Computed values

Formula, Symmetry, Theory, Energy of formation [eV/atom], experiment
LiMnSiO4, #7, HSE06, -2.28, -
Zr4C3, #166, r2SCAN, -0.90, -
Mn2Ni, #62, r2SCAN, -0.15, -
ZnFe2GeN4, #31, r2SCAN, -0.20, -
MnCo3Ni3B3, #186, r2SCAN, -0.19, -
YSbSe4, #8, r2SCAN+rVV10, -1.03, -
WNiCu2, #25, r2SCAN, 0.03, -
RuSi2O6, C2, r2SCAN, -2.09, -
BaV3(PO4)2F2, #5, r2SCAN+U, -2.73, -
Al2HfSe5, P3m1, r2SCAN+rVV10, -1.19, -
Zr3N2, #167, r2SCAN, -1.58, -
Cu4GeO4, #86, r2SCAN, -0.86, -
LiAlMo4O8, #216, r2SCAN+U, -2.20, -
MnFeHfN3, #31, r2SCAN, -0.88, -
Au6AlSi, #5, r2SCAN, -0.11, -
In2HfO5, P1, r2SCAN, -2.51, -
BaWC2, #8, r2SCAN+rVV10, -0.04, -
Co3AsP, #11, r2SCAN+rVV10, -0.34, -
LaCu2Au4, P212121, r2SCAN, -0.44, -
BaMgO2, P4/nmm, r2SCAN, -2.83, -
Y4TiF16, #2, r2SCAN+rVV10, -4.28, -
Rh2WO6, #136, HSE06, -1.44, -
MgPdC, P3, r2SCAN, -0.42, -
Sr2TaP2, P4/nmm, r2SCAN, -0.97, -
Mg3GeO5, #63, r2SCAN, -2.52, -
Mg4SnO5, P21/c, r2SCAN+rVV10, -2.67, -
K9Sr2Si3O12(NO3), #146, r2SCAN, -2.24, -
CaMgCu4, F-43m, r2SCAN, -0.12, -
Ti7CrGa4, #194, r2SCAN, -0.40, -
BaCaAu2As2, #58, r2SCAN+rVV10, -0.99, -
β-manganese monoselenide, -, r2SCAN+rVV10, -0.91, "MnSe (cubic, Fm-3m): formation enthalpy -155.6 kJ/mol (298 K)"
Bi2NiHfO6, #2, r2SCAN+U+rVV10, -2.04, -